{"compound": "SrPbC4N4S4", "space_group": "C2", "system": "on the lattice of BaPbC4N4S4", "method": "SevenNet-l3i5 (machine-learned potential)", "remark": "without LO-TO splitting", "ω_max(Γ) [cm-1]": 2069}
{"compound": "trigonal Sn3S2Se4", "space_group": "P3m1", "system": "+1% uniaxial deformation along [0001]", "method": "DD-RSH-CAM", "computed Eg^dir [eV]": 1.892}
{"compound": "hexagonal ordered RbCd0.5Zn0.5Bi", "space_group": "P-6m2", "method": "PBEsol", "formation energy per atom [eV atom⁻¹]": -0.25}
{"compound": "tetragonal IrAu3", "space_group": "I4/mmm", "method": "HSE06", "remark": "doubtful: it includes the strain energy of another functional's geometry", "formation energy per atom [eV atom⁻¹]": 0.43}
{"compound": "monoclinic SeOF2", "space_group": "P21/m", "method": "HSE06+D3", "computed energy band gap [eV]": 5.76}
{"compound": "NaAlS2", "space_group": "C2/c", "method": "MACE-MPA-0 (machine-learned potential)", "minimum optical phonon frequency ω_min at the Γ point (imaginary modes negative) [cm-1]": 78.26}
{"compound": "NaLi3Be2Te3S", "space_group": "Cm", "method": "r²SCAN+rVV10", "remark": "doubtful: the cell and its end members may not have kept one structure", "NaLi3Be2S4–NaLi3Be2Te4 mixing energy (Cm endmembers as reference) [meV per atom]": 12.91}
{"compound": "hexagonal MoN", "space_group": "P63/mmc", "system": "+2.4% equibiaxial strain in (11-20)", "method": "HSE06", "density of states within about 0.2 eV of the Fermi energy [states/eV per atom]": 0.297, "strain energy [meV per atom]": 29.18, "avg. in-plane stress (+ = tension) [GPa]": 18.90}
{"compound": "V4WRu", "space_group": "Cmmm", "system": "-3% biaxial strain in the (001) plane, other dimensions held", "method": "PET-MAD-S 1.6 (machine-learned potential)", "minimum optical phonon frequency ω_min at the Γ point (imaginary modes negative) [cm-1]": 170.2}
{"compound": "MgSiAsP", "space_group": "I212121", "method": "PET-OMat-S (machine-learned potential)", "remark": "without LO-TO splitting", "ω_max(Γ) [cm-1]": 445}
{"compound": "orthorhombic Te", "space_group": "Cmmm", "method": "r²SCAN+D3(BJ)", "remark": "doubtful: the cell's symmetry or starting geometry may have kept it from a lower structure", "density of states within about 0.4 eV of the Fermi energy [states/eV per atom]": 0.581}
{"compound": "CdZn2SeTe2", "space_group": "Imm2", "method": "PBEsol", "volume [A^3/atom]": 27.9}